Simulation summary

Calculations on a single gas-phase pair of neutral Kr and Pt atoms (lowest electronic state found, classical scattering by the repulsive part of the potential, by centre-of-mass energy) with scalar-relativistic CCSD(T) (remark: not checked against measurements) yield a transport cross section at 100 eV of 4.97 Å², a transport cross section at 300 eV of 3.27 Å², a transport cross section at 1000 eV of 1.88 Å² and a transport cross section at 3000 eV of 1.03 Å². Calculations on oxygen vacancy in amorphous indium–gallium–zinc oxide (In:Ga:Zn atomic ratio 2:1:3) (mean over samples) with HSE06 + transition-state theory with r²SCAN prefactors (remark: a learned potential made the glass; not checked against measurements) yield a trap-limited defect diffusivity at 100 °C as log10(D in cm²/s), E_F at the CBM, trapping in charge state 0 of -20.1, a trap-limited defect diffusivity at 200 °C as log10(D in cm²/s), E_F at the CBM, trapping in charge state 0 of -16.1, a trap-limited defect diffusivity at 300 °C as log10(D in cm²/s), E_F at the CBM, trapping in charge state 0 of -13.5 and a trap-limited defect diffusivity at 400 °C as log10(D in cm²/s), E_F at the CBM, trapping in charge state 0 of -11.7. With ωB97M-V/C-PCM//B3LYP-D4, we obtain for Si-C cleavage by OH⁻(aq) in Si(OH)3-CH2SiH3 (cluster model for SiC or SiCO) (2 further explicit waters, etchant at 1 mol/L, associative path) (remark: this method missed its lab check) a reactant-complex free energy at 25 °C, referenced to the free reactants of -20.9 kJ/mol, a free energy of the Si–O bond-forming transition state TS1 relative to the isolated reactants at 25 °C of 28.0 kJ/mol, a ΔG(INT) vs. separated reactants (adduct, 25 °C) of 11.2 kJ/mol, a ΔG(isolated reactants → transition state 2) for Si–C cleavage accompanied by H transfer at 25 °C of 65.5 kJ/mol and a G(product complex) − G(separated reactants) at 25 °C of -94.3 kJ/mol. With LDA, we obtain for rocksalt-structured Al0.75Sc0.25N with substitutional B at a cation fraction of 8.33% (stress-free, one quasi-random Al32Sc12B4N48 cell) (remark: not checked against measurements) an a-axis lattice constant of 4.145 angstrom. With r²SCAN on r²SCAN+rVV10 geometries, we obtain for a C atom (in C2H6AlO; bonded to 3 H and C) of the adsorbed product of the step O-AlEt2* + H2O → O-AlEt(OH)* + C2H6 (earlier: AlEt3 monomer binds at O-H and loses Et as C2H6) on hydroxylated α-Al2O3(0001) surface with 15.3 bridging OH groups per nm² (coverage 0.73 per nm²) (remark: the product may have lower forms) a net Bader charge of the carbon atom in the ground state of 0.04 e, a Q_Bader of C (final state, incl. core-hole charge) of -1.08 e and a screening electrons gained by the adsorbate with the core hole (Bader count, which overstates charge transfer) of 0.08. Calculations on a C atom (bonded to 3 H and C) of intact adsorbed HNEtMe on clean NiSi(010) (Pnma setting, b the shortest axis) (coverage 0.89 per nm²) with r²SCAN on r²SCAN+rVV10 geometries (remark: the thin slab distorts; the surface is metastable, as it has a lower form) yield a net Bader charge of the carbon atom in the ground state of 0.04 e. With r²SCAN-D4/SMD//B3LYP-D4, we obtain for the aqueous reaction HF + H8Si4 (SMILES [SiH2]1[SiH2][SiH2][SiH2]1) → SiH2F(SiH2SiH2SiH3) (undissociated molecules at 1 mol/L in pure water, no explicit solvent) (remark: checked against only a few measurements; the continuum hydrates HF too weakly) a G(products) − G(reactants) at 25 °C of -124.6 kJ/mol. With HSE06 ΔSCF on r²SCAN geometries, we obtain for an O atom (neighbours Ga at 1.86 Å (which has 4 O), Ga at 1.87 Å (5 O), Ga at 1.90 Å (4 O); 2.49 Å from the defect) at an O vacancy holding one H (charge +1; as H on metal; the missing O was bonded to 3 Ga; nearest metals Ga at 1.8 Å, Ga at 2.2 Å, Ga at 2.3 Å, Ga at 2.8 Å and Ga at 3.4 Å) in amorphous In-Ga oxide (In:Ga = 1:5) (remark: not checked against measurements; a learned potential made the glass; without the cell's charged background, about 0.2 eV higher per unit of positive charge) an oxygen 1s core-level binding energy minus its mean value in the film without defects of 0.39 eV. Calculations on a surface N atom (bonded to H and Si, and to Si of the adsorbate; level with the adsorbate-free surface's top heavy atom) beside the adsorbed product of the step N-H* + SiMe3(NMe2) → N-SiMe3* + HNMe2 on low-cristobalite SiO2(101) covered with NH2 at an areal density of 4.9 nm⁻² (coverage 0.61 per nm²) with r²SCAN+rVV10 (remark: one of several forms of this termination; the surface is metastable, as it has a lower form; the product may have lower forms) yield a N-H bond distance of 1.02 angstrom, a N-Si bond distance of 1.70 angstrom and a nitrogen–silicon bond distance to the adsorbate of 1.74 angstrom. Calculations on Ga in place of Zn at the 180° domain wall on (10-10) in wurtzite ZnO (the zigzag inversion boundary IDB*, charge +1, one defect per 101 Å² of wall) with r²SCAN+rVV10 (remark: not checked against measurements; uncorrected for its images' field, which can attract the wall) yield an E_bind (defect–wall, positive when attractive) of 0.089 eV and an absolute value of the defect energy difference between the two domains of 0.000 eV. With transition-state theory on rev-vdW-DF2//r²SCAN+rVV10 (no better than guessing on published processes), we obtain for the initial uptake of HfCl4 after the inhibitor trimethoxy(propyl)silane (100 Pa; a full layer wherever it stays) on H-passivated Si(100)-2×1 surface (one H per dimer atom) relative to amorphous SiO2 with 4.1 OH groups per nm² (precursor at 10 Pa) (remark: this method missed its lab check on sticking probabilities; first steps on ideal surfaces, not a film's selectivity; one patch of a glass that a learned potential made; the limits are for a further step that takes 1 s or no time; the slab has a lower form; this approach missed its lab check on selectivity) a decadic logarithm of the rate of uptake on H-terminated Si normalised to that on SiO2 (lower bound, 150 °C) of -19.7, a decadic logarithm of the rate of uptake on H-terminated Si normalised to that on SiO2 (lower bound, 250 °C) of -16.4, a decadic logarithm of the rate of uptake on H-terminated Si normalised to that on SiO2 (lower bound, 350 °C) of -13.8, a log10 uptake rate ratio (H-terminated Si/SiO2, 150 °C, upper bound) of -13.4, a log10 uptake rate ratio (H-terminated Si/SiO2, 250 °C, upper bound) of -11.3 and a log10 uptake rate ratio (H-terminated Si/SiO2, 350 °C, upper bound) of -9.5. With PBE0-D3(BJ)//ωB97X-D3(BJ), we obtain for H-atom loss on electron ionization of gaseous TaH2Cl (products: TaHCl⁺ + H + 2 e⁻) (remark: not checked against measurements) a thermochemical onset at 0 K of 10.60 eV.